DFT results

r2SCAN+SOC gives La3FeC4 [C2/m] an orbital moments (spins along [−0.27 0 1], Fe) of 0.050 μB and an orbital moments (spins along b, Fe) of 0.017 μB.

r2SCAN+SOC predicts that FeZrSi [Pnma, orthorhombic] has an orbital moments (spins along b, Zr) of -0.020 μB, an orbital moments (spins along b, Fe) of 0.072 μB, an orbital moments (spins along a, Zr) of -0.018 μB and an orbital moments (spins along a, Fe) of 0.068 μB.

r2SCAN+SOC predicts that Ni12Co5Y2 [R-3m, rhombohedral] has an orbital moments (spins along c, Y) of -0.009 μB and an orbital moments (spins along a, Y) of -0.010 μB.

r2SCAN+SOC gives IrNi2Fe5 [I4/mmm, tetragonal] an orbital moments (spins along c, Ir) of 0.090 μB and an orbital moments (spins along a, Ir) of 0.096 μB.

r2SCAN+SOC gives FeLaGeN [P4/nmm, tetragonal] an orbital moments (spins along c, Fe) of 0.063 μB and an orbital moments (spins along a, Fe) of 0.051 μB.

r2SCAN+SOC gives Mn2CaCl6 [C2/m, monoclinic] an orbital moments (spins along b, Mn) of 0.004 μB and an orbital moments (spins along [0.77 −0.02 1], Mn) of 0.004 μB.

r2SCAN+SOC predicts that V2Ti3O9 [C2/c, monoclinic] has an orbital moments (spins along [−0.28 0 1], V) of -0.032 μB.

r2SCAN+SOC gives PtCrV2N [P4/mmm, tetragonal] an orbital moments (spins along a, Cr) of 0.001 μB.

r2SCAN+SOC gives NiCr [P4/mmm, tetragonal] an orbital moments (spins along c, Cr) of -0.008 μB, an orbital moments (spins along c, Ni) of 0.015 μB and an orbital moments (spins along a, Cr) of -0.001 μB.

r2SCAN+SOC predicts that MgWF6 [R-3] has an orbital moments (spins along c, W) of -0.232 μB, an orbital moments (spins along c, F) of 0.005 μB, an orbital moments (spins along a, W) of -0.405 μB and an orbital moments (spins along a, F) of -0.004 μB.

r2SCAN+SOC predicts that Fe9NbTi2 [R-3m, rhombohedral] has an orbital moments (spins along c, Ti) of -0.018 μB, an orbital moments (spins along a, Ti) of -0.021 μB and an orbital moments (spins along a, Nb) of -0.007 μB.

r2SCAN+SOC gives V4SnTe8 [F-43m, cubic] an orbital moments (spins along [110], V) of -0.018 μB.

r2SCAN+SOC gives GdK3As2S8 [C2/c, monoclinic] an orbital moments (spins along [1 0 0.82], Gd) of 0.017 μB and an orbital moments (spins along [−0.30 0 1], Gd) of 0.016 μB.

r2SCAN+SOC gives Mn2RaAs2 [I4/mmm, tetragonal] an orbital moments (spins along c, Mn) of 0.016 μB and an orbital moments (spins along a, Mn) of 0.013 μB.

r2SCAN+SOC gives HfZrFeRu [F-43m] an orbital moments (spins along c, Fe) of 0.017 μB, an orbital moments (spins along c, Ru) of 0.001 μB and an orbital moments (spins along a, Fe) of 0.017 μB.

r2SCAN+SOC predicts that Pt3CoFe2 [Cmmm, orthorhombic] has an orbital moments (spins along b, Co) of 0.111 μB.

r2SCAN+SOC gives FeIr2 [Cmcm] an orbital moments (spins along [0 −0.22 1], Fe) of 0.095 μB and an orbital moments (spins along [0 0.45 1], Fe) of 0.100 μB.

r2SCAN+SOC gives ZnPt2Cr [I4/mmm, tetragonal] an orbital moments (spins along c, Cr) of 0.023 μB and an orbital moments (spins along a, Cr) of 0.057 μB.

r2SCAN+SOC gives titanite-type MnSi2O5 an orbital moments (spins along b, Mn) of 0.002 μB and an orbital moments (spins along [1 0 −0.18], Mn) of 0.002 μB.

r2SCAN+SOC gives Mo2VKO8 [C2/c, monoclinic] an orbital moments (spins along [−0.89 0 1], V) of -0.042 μB, an orbital moments (spins along [−0.89 0 1], Mo) of -0.003 μB, an orbital moments (spins along [0.43 0 1], V) of -0.035 μB and an orbital moments (spins along [0.43 0 1], Mo) of -0.003 μB.

r2SCAN+SOC gives Au2PdCr [Fm-3m, cubic] an orbital moments (spins along c, Cr) of -0.022 μB, an orbital moments (spins along c, Pd) of 0.011 μB, an orbital moments (spins along a, Cr) of -0.010 μB and an orbital moments (spins along a, Pd) of 0.015 μB.

r2SCAN+SOC gives RhMn2Zr3 [P4/mmm, tetragonal] an orbital moments (spins along c, Mn) of -0.004 μB and an orbital moments (spins along a, Mn) of 0.001 μB.

r2SCAN+SOC gives PtFe2 [C2/m, monoclinic] an orbital moments (spins along [−0.61 0 1], Pt) of 0.091 μB and an orbital moments (spins along [0.65 0 1], Pt) of 0.096 μB.

r2SCAN+SOC predicts that Al2AuIr2CrTi2 [P-4m2, tetragonal] has an orbital moments (spins along c, Cr) of 0.033 μB, an orbital moments (spins along [110], Ti) of -0.004 μB, an orbital moments (spins along [110], Cr) of 0.050 μB and an orbital moments (spins along [110], Au) of 0.009 μB.

r2SCAN+SOC predicts that AgCo2Ti2 [P4/mbm, tetragonal] has an orbital moments (spins along c, Co) of 0.031 μB and an orbital moments (spins along a, Co) of 0.026 μB.

r2SCAN+SOC gives AlFeBi2O6 [R3, rhombohedral] an orbital moments (spins along [0.57 0.47 1], Fe) of 0.017 μB and an orbital moments (spins along [−0.38 1 −0.01], Fe) of 0.016 μB.

r2SCAN+SOC predicts that CuMnInSe3 [Cm] has an orbital moments (spins along [1 −0.03 0.55], Mn) of 0.014 μB and an orbital moments (spins along [0.09 0 1], Mn) of 0.012 μB.

r2SCAN+SOC predicts that SnFe2Sb2 [C2/c, monoclinic] has an orbital moments (spins along b, Fe) of 0.087 μB and an orbital moments (spins along [−0.01 0 1], Fe) of 0.088 μB.

r2SCAN+SOC predicts that Mn2SrSb2 [P-3m1, trigonal] has an orbital moments (spins along c, Mn) of 0.011 μB and an orbital moments (spins along a, Mn) of 0.029 μB.

r2SCAN+SOC gives CrMoY2C3 [Cm, monoclinic] an orbital moments (spins along [1 0 0.19], Cr) of -0.003 μB and an orbital moments (spins along [0.10 0 1], Cr) of 0.000 μB.

r2SCAN+SOC gives CrPt6Ag [P4/mmm] an orbital moments (spins along c, Cr) of 0.097 μB.

r2SCAN+SOC gives CoMnP6 [C2/m, monoclinic] an orbital moments (spins along [3 0 −4], Mn) of 0.023 μB, an orbital moments (spins along [3 0 −4], Co) of 0.002 μB and an orbital moments (spins along b, Mn) of 0.019 μB.